First-principles data

Q: What does r2SCAN+rVV10 give for V_W near the a-HfO2/1L-WSe2 interface (3.2 Å from interface 1 on the monolayer WSe2 side, 6-fold Se-coordinated site) (remark: one site in one model; the carrier is trapped on other atoms nearby; the defect moves or rebonds away from this site; the same calculation in HSE06 missed its lab check)?
A: The E(+2/+1) − Ev, 1L-WSe2 is 0.17 eV and the E(+1/-1) − Ev, 1L-WSe2 is 0.34 eV.

Q: What does HISS give for a V_O carrying 2 extra H atoms near the amorphous Al2O3/single-layer WSe2 interface (1.7 Å into the a-Al2O3 from interface 1) (remark: one site in one model; includes a wider rearrangement of the stack; the same calculation in HSE06 missed its lab check)?
A: The E(+2/0) − Ev, 1L-WSe2 is 0.93 eV.